r2SCAN predicts that CrFeV2 [Fm-3m, #225] has a minimum optical phonon frequency ω_min at the Γ point (imaginary modes negative) of 259.7 cm⁻¹.

r2SCAN gives LaY3Pd4O10 [Pm] (+2.4% biaxial strain in the (001) plane) a minimum optical phonon frequency ω_min at the Γ point (imaginary modes negative) of 81.03 cm⁻¹, a ⟨ε∞⟩ of 6.637 and a direction-averaged n(0) of 2.576.

PBEsol gives L12 Pt3Ti (under 12 GPa) a minimum optical phonon frequency ω_min at the Γ point (imaginary modes negative) of 117.7 cm⁻¹.

PBEsol gives GeMoP3Ta3 [Amm2, #38] a minimum optical phonon frequency ω_min at the Γ point (imaginary modes negative) of 83.10 cm⁻¹, an electron-phonon coupling constant λ of 0.172 and an electronic MFP λe (T = 300 K) of 11.32 nm.

r2SCAN predicts that L12 Rh3V (uniaxially strained by -1.5% along [111]) has a minimum optical phonon frequency ω_min at the Γ point (imaginary modes negative) of 124.7 cm⁻¹.

HSE06 gives AlCo2Ni [P4/mmm, #123] (under 6 GPa) a minimum optical phonon frequency ω_min at the Γ point (imaginary modes negative) of 183.6 cm⁻¹.

r2SCAN predicts that Al2As2InP [I-4m2, #119] (uniaxially strained by -3% along [110]) has a minimum optical phonon frequency ω_min at the Γ point (imaginary modes negative) of 66.37 cm⁻¹, an isotropic average of the lattice thermal conductivity tensor at 300 K of 21.55 W/m-K, a κL perpendicular to c at 300 K of 25.26 W/m-K and an isotropic average of the lattice thermal conductivity tensor at 300 K in the absence of isotopic disorder of 21.59 W/m-K.

PET-OMat-S (machine-learned potential) predicts that NiRhV6 [Pm-3, #200] has a minimum optical phonon frequency ω_min at the Γ point (imaginary modes negative) of 149.7 cm⁻¹.

r2SCAN gives F6HfLiRb [P312, #149] a minimum optical phonon frequency ω_min at the Γ point (imaginary modes negative) of 62.54 cm⁻¹, a ⟨ε∞⟩ of 1.927, a direction-averaged n(0) of 1.388 and a double refraction (ne − no) of -0.016.

HSE06 gives ordered BePbP1.5Sb0.5 [C2, #5] a minimum optical phonon frequency ω_min at the Γ point (imaginary modes negative) of 65.00 cm⁻¹.

PET-MAD-S 1.6 (machine-learned potential) gives ordered SrSe0.25S0.5Te0.25 [Pmmm, #47] a minimum optical phonon frequency ω_min at the Γ point (imaginary modes negative) of 60.90 cm⁻¹.

PBEsol gives C2SiTi [R3m, #160] (under biaxial strain of +2% in the (0001) plane) a minimum optical phonon frequency ω_min at the Γ point (imaginary modes negative) of 87.20 cm⁻¹.